Computed values

compound  space group  case  functional  result
Nb3N  Pnma  (100) surface, 11.0 Å film  DFT (PBEsol)  work function 3.7 eV
TiPd2  I4/mmm  (001)-oriented surface, 12.9 Å thick  optB88-vdW  D(E) averaged from about 0.2 eV below to about 0.2 eV above EF 0.892 states/eV per atom
silver(I) chloride (AgCl)  P4_2/mnm  (100)-oriented surface, 14.1 Å thick  PET-OMat-S (machine-learned potential)  surface energy per unit area 0.1 J/m^2
LaYBi  P4/nmm  neutral yttrium vacancy, periodic cell with 24 atoms  vdW-DF3-opt1  D(E) averaged from about 0.4 eV below to about 0.4 eV above EF 1.165 states/eV per atom